Simulation summary

Calculations on Ge5C3 (space group P3m1) with vdW-DF-cx (remark: doubtful: it includes the strain energy of another functional's geometry) yield a ΔE$_{f}$ of 0.48 eV per atom.
With PET-OMat-S (machine-learned potential), we obtain for Cr$_{2}$Te$_{3}$ (space group R$\bar{3}$) a B$_{0}$ of 34 GPa.
Calculations on ordered Sn$_{0.5}$Ge$_{0.5}$S$_{0.25}$Se$_{0.75}$ (space group Pm) with r2SCAN+rVV10 yield a distance from tin to the closest atom in its first coordination shell of 2.603 Å and a largest Sn–ligand distance in the first coordination shell of 2.756 Å.
With revTPSS, we obtain for Cs$_{2}$HgBiF$_{6}$ (space group Fm$\bar{3}$m) (remark: doubtful: it includes the strain energy of another functional's geometry) a ΔE$_{f}$ of -2.21 eV per atom.
Calculations on WSiC$_{2}$ (space group P3m1) (ordered, space group P3m1, 12% unlike pairs) with rev-vdW-DF2 (remark: doubtful: it includes the strain energy of another functional's geometry) yield a ΔE$_{f}$ of 0.13 eV per atom.
Calculations on a sheet of VSn2PtS8 (+1.6% biaxial strain in its plane) with HSE06 hybrid DFT yield a net magnetic moment μ of 0.08 μ_B/atom.
With DFT (PBEsol), we obtain for Na$_{2}$InSn (space group F$\bar{4}$3m) a calculated bandgap energy of 0.00 eV.
Calculations on CrTiCN (space group Cm) (+2.4% uniaxial deformation along [010]) with DFT (PBE) yield a net magnetic moment μ of 0.00 μ_B/atom.
With DFT-LDA, we obtain for TiTaRe$_{2}$ (space group Pmmm) a mean atomic volume of 15.0 A^3/atom.
In experiments on LiFePO4 (triphylite, Pnma), the formation enthalpy is -1616 kJ/mol (298 K). Calculations on LiFePO$_{4}$ (space group Fdd2) with DFT (PBE) yield a ΔE$_{f}$ of -1.91 eV per atom.
Calculations on W$_{2}$MoReS$_{8}$ (space group P$\bar{6}$m2) with PBE+D3(BJ) yield a near-Fermi-level density of states (DOS, window half-width ≈ 0.4 eV) of 0.254 states/eV per atom.
With DFT (PBE), we obtain for Ir$_{2}$PtNiSi$_{4}$ (space group Pm) ((100) plane strained biaxially by -2.4%) a mean atomic volume of 13.9 A^3/atom.
With r2SCAN meta-GGA, we obtain for GaAlO3 (space group R3c) a CBM effective mass of 0.36 m0.
With MACE-MPA-0 (machine-learned potential), we obtain for WSnS$_{4}$ (space group Imma) a G$_{VRH}$ of 23.02 GPa and an aggregate Young's modulus Y (VRH) of 57.03 GPa.
Calculations on LaYGa$_{2}$O$_{6}$ (space group R32) (external pressure of 5 GPa) with DFT (PBE) yield a calculated minimum direct energy gap of 3.829 eV.
With DFT (PBEsol), we obtain for CrTaC$_{2}$ (space group R$\bar{3}$m) (FM spin arrangement) an a-axis lattice constant of 3.075 Å, a c-axis lattice parameter of 14.32 Å, a theoretical density of 10.92 g/cm³ and an average distance from each atom to its closest neighbor of 2.116 Å.